DFT results

r2SCAN meta-GGA predicts that In5P2As2Sb in R3m (remark: doubtful) has a lattice thermal conductivity in the c direction at room temperature of 10.41 W m-1 K-1.

r2SCAN+D3(BJ)-ATM gives Ba2RuInO6 in Fm-3m (+1.5% biaxial strain in the (111) plane, other dimensions held) (remark: not the ground state) a calculated Eg of 1.12 eV.

GGA-PBEsol gives the tantalum niobium molybdenum phosphide TaNb₂MoP₄ in No. 25 a wavenumber of the lowest-lying optical phonon at the Brillouin zone centre (negative if imaginary) of 81.82 1/cm, a total EPC strength λ of 0.261 and an electron MFP at room temperature of 7.018 nm.

GGA-PBEsol predicts that intermetallic Pt₅Au in No. 123 (remark: without LO-TO splitting) has a top zone-centre optical mode of 191 1/cm.

r2SCAN+rVV10 predicts that intermetallic Co₂Ni₂Ga₃Hg in No. 69 has a magnetic moment of 0.31 μ_B/atom.

r2SCAN meta-GGA predicts that ZnCdHg2S4 in I-4 has a ΔEf of -0.56 eV atom⁻¹.

r2SCAN meta-GGA predicts that Sr2CN2F2 in P-3m1 (+1% uniaxial strain along [1-100]) has a calculated Eg of 4.08 eV.

GGA-PBEsol predicts that BeZn₂SeTe₂ in No. 156 (remark: doubtful) has a static εr of 10.4.

GGA-PBEsol predicts that K₂Li₄LaAcAs₄ in No. 12 ((001) plane strained biaxially by +1%) has a calculated Eg of 0.98 eV.

BEEF-vdW predicts that Mg3Sc4Rh in P4/mmm has an atomic volume of 21.7 Å^3/atom.

PET-MAD-S 1.6 (machine-learned potential) predicts that Mg4ZnO5 in I4/m (+1.5% biaxial strain in the (100) plane, other dimensions held) has an elastic strain energy of 4.983 meV per atom and a mean in-plane stress σ∥ (positive = tensile) of 5.494 GPa.

GGA-PBEsol predicts that scheelite-type barium tungstate in No. 88 ((001) plane strained biaxially by -2%) has an elastic strain energy of 4.788 meV per atom and a mean in-plane stress σ∥ (positive = tensile) of -2.391 GPa.